Computed values

At the HSE06 on r²SCAN geometries level, a Zn atom (bonded to 4 O; 3.43 Å from the defect) at an O vacancy holding two H (charge 0; as two H on metals; the missing O was bonded to 1 In, 1 Ga and 1 Zn; nearest metals Zn at 2.6 Å, In at 2.6 Å, Ga at 2.7 Å, Zn at 2.9 Å and Zn at 3.2 Å) in low-density amorphous InGaZnO4 (5.53 g/cm³) (remark: such values missed their lab check; a learned potential made the glass) shows an electric quadrupole interaction constant C_Q(⁶⁷Zn) of -6.0 MHz.

At the transition-state theory on ωB97M-V//r²SCAN+rVV10 level, RuO4 adsorbed on a full inhibitor layer of acetic acid (bound by AcOH + OH* → C2H3O2* + H2O; 0.7 per nm²) on methylated amorphous SiO2 (a model of SiOCH), with 2.8 Si-CH3 and 1.4 OH per nm² (1.45 nm² cell, gas at 10 Pa) (remark: not checked against measurements; one patch of a glass that a learned potential made; the slab may have a lower form; with estimated vibrations) shows a log10(equilibrium coverage) of the molecularly adsorbed species at 250 °C, as a fraction of sites and with reactions neglected of -6.5.

At the r2SCAN level, cubic germanium in No. 227 (uniaxial strain εzz, z ⊥ (111), εxx = εyy = εxy = 0) shows a true stress at 18% elongation of 14.2 GPa, a true stress at 19.5% elongation of 14.1 GPa and a true stress at 21% elongation of 13.2 GPa.

According to RPBE//r²SCAN+rVV10, the reaction 1/2 Cl2(g) → Cl(surface) on Cl-covered TiN(100) at a coverage of 11.2 Cl atoms/nm², starting from the clean surface (0.71 nm² slab cell) (remark: not checked against measurements; a rebuilt layer, which a real surface needn't reach) has a mean differential reaction energy over the range from zero to this coverage of -1.38 eV and a mean differential reaction energy over the coverage step from 8.4 per nm² to this coverage of -0.62 eV.

At the DLPNO-CCSD(T)/CBS//B3LYP-D4 plus ωB97M-V/SMD solvation with no outer waters level, the formation of [RhCl(H2O)5]²⁺ from [Rh(H2O)6]³⁺ and Cl⁻ in aqueous solution with release of H2O (remark: the same calculation in ωB97M-V/SMD missed its lab check; the method's mean absolute error on like measurements is 9.5 log units) shows a log10 of the stability constant at 25 °C of 19.6.

According to r²SCAN+rVV10//rev-vdW-DF2, the reaction W((CH3)3CN)2(N(CH3)2)* → W((CH3)3CN)2* + N(CH3)2* on W(110) (remark: this method puts whole depositions too far uphill) has an energy change of the surface reaction, each species adsorbed on its own of -0.40 eV.

At the HSE06 level, Ir substituting for Ge (Ir_Ge) in tetragonal GeSi3 in No. 115 (ordered alloy, elemental reference states for all atomic chemical potentials) (remark: a hybrid suits this metal reservoir poorly; not checked against measurements) shows an E_form (EF at midgap) of 0.48 eV, an energetically most favorable charge state, Fermi level halfway between VBM and CBM of 0.00 e, a formation energy at the VBM for charge state +1 of 0.04 eV, a formation energy at the VBM for charge state 0 of 0.48 eV and a formation energy at the VBM for charge state -1 of 1.24 eV.

According to r2SCAN, interstitial Au (Au_i) in rutile (titanium(IV) oxide) has a nearest-neighbor Au-O distance (charge state +5) of 1.95 Å, a nearest-neighbor Au-O distance (charge state +3) of 1.95 Å and a nearest-neighbor Au-O distance (charge state +1) of 1.98 Å.